Simulation summary

Compound; Symmetry; Case; Method; Remark; Result; lab value
Ir3Co4; R-3m; -; r2SCAN meta-GGA; -; ΔHf 0.07 eV atom⁻¹; -
WO3; P-42_1m; Pd_W, 1 in every 8 substituted; DSH; -; "calculated maximum gap around the Fermi energy 1.419 eV; calculated energy gap between occupied and unoccupied states 1.374 eV; total magnetic moment per cell 2 Bohr magnetons; largest atomic spin magnetic moment 0.886 Bohr magnetons"; undoped WO3 (P21/c): band gap = 2.6 eV
C15b MgPrNi4; -; -; GGA-PBEsol; -; cell length a 6.920 Å; -
InGa4As3Sb2(11-20) slab; R3m; 4.2 Å thick film; r2SCAN meta-GGA; -; E_vac − E_CBM 3.71 eV; -
Co2Al3; R-3m; (10-11) surface, 4.7 Å film; r2SCAN meta-GGA; -; "density of states within about 0.2 eV of the Fermi energy 0.385 states/eV per atom; largest atomic spin magnetic moment 1.863 Bohr magnetons"; -
β-Sr2SiO4; -; -; r2SCAN meta-GGA; -; ΔHf -3.33 eV atom⁻¹; formation enthalpy = -2329 kJ/mol (monoclinic)
La3Cu8Zn; P3m1; neutral La-on-Cu antisite (next to 6 Cu and 6 La), 36-atom cell; HSE06 hybrid DFT; -; density of states within about 0.4 eV of the Fermi energy 0.423 states/eV per atom; -
Ga3BP4; Amm2; -; PBEsol+D3; doubtful: it includes the strain energy of another functional's geometry; ΔHf -0.14 eV atom⁻¹; -
Ga2Al2P3Sb; P3m1; neutral Al_Sb, 32-atom cell, μi = μi(pure element); SevenNet-l3i5 (machine-learned potential); -; formation enthalpy 0.85 eV; -
Mg5MnPt6(001) slab; Immm; 18.7 Å thick film; r2SCAN meta-GGA; -; "average nearest-neighbor distance 2.695 Å; film thickness measured between the outermost atomic centers 17.11 Å; minimum nearest-neighbour distance 2.596 Å"; -
K2FeC4O4; Fddd; neutral V_K, 44-atom host supercell; r2SCAN meta-GGA; -; "total magnetic moment per cell 1 Bohr magnetons; largest atomic spin magnetic moment 0.473 Bohr magnetons"; -
CaZn2GaAl; -; (100) slab, film thickness ca. 10 Å, Miller indices {100} in the underlying tetragonal lattice, Sn substitution at the outermost Al positions; HSEsol; -; calculated band gap 0.00 eV; -
AgInSe2; Fdd2; -; r2SCANh; -; calculated band gap 0.99 eV; AgInSe2 (I-42d): band gap = 1.23 eV (approximate)
YCo4Ni8; C2/m; neutral V_Ni (14-fold site), 26-atom cell, μi = μi(pure element); r2SCAN meta-GGA; -; formation enthalpy 1.48 eV; -
ZrBrCl; -; neutral Br_Cl in a sheet, 36-atom host supercell; HSE06 hybrid DFT; -; "vertical height h between the lowest and highest atoms 3.734 Å; average outward displacement of the defect's nearest neighbors -0.002 Å; maximum host-atom displacement 0.035 Å"; -
KGeH3; P21/m; Sb substituting for Ge, 1 in 6; HSE06 hybrid DFT; -; "cell length a 5.028 Å; cell length b 5.350 Å; lattice constant c 7.039 Å; average bond length at the dopant site (3 nearest neighbors) 1.852 Å; atomic volume change ΔΩ/Ω0 2.056 %"; -
BaZn2Bi2; P-3m1; (10-11) surface, 3.6 Å film; GGA-PBEsol; doubtful: the gap is so narrow that the bands may be crossed or inverted; calculated minimum direct band gap 0.409 eV; -
L10 NiFe; -; Sn_Ni, doped with 6.25% tin; MS-PBEl; -; "density of states within about 0.4 eV of the Fermi energy 0.590 states/eV per atom; spin polarization near EF -39.79 %; total magnetic moment per cell 52.73 Bohr magnetons; largest atomic spin magnetic moment 2.744 Bohr magnetons"; -
NiVO4(001) slab; C2/m; 6.0 Å thick film; GGA-PBEsol; -; work function φ 6.49 eV; -
Ni8N(111) slab; Fm-3m; 8.2 Å thick film; HSE06 hybrid DFT; -; largest atomic spin magnetic moment 0.994 Bohr magnetons; -
BaSrTe2; R3m; As_Te (site 2 of 2), 1 in every 14 substituted; HSE06 hybrid DFT; -; "calculated maximum gap around the Fermi energy 1.464 eV; calculated energy gap between occupied and unoccupied states 0.853 eV; total magnetic moment per cell 1 Bohr magnetons"; -
Rb2Na2MgCd3Bi4; Fmm2; -; r2SCAN meta-GGA; -; "crystal density 5.724 g cm⁻³; average nearest-neighbor distance 3.175 Å; cell length a 9.593 Å; cell length b 9.606 Å; lattice constant c 17.81 Å; Mg–neighbour distance averaged over the 4 closest atoms 2.996 Å"; -
Np; P4/nmm; -; HSE06 hybrid DFT; -; density of states within about 0.2 eV of the Fermi energy 1.119 states/eV per atom; -
ZrCo4Ge6; I-42m; -; r2SCAN+rVV10; -; density of states within about 0.4 eV of the Fermi energy 0.520 states/eV per atom; -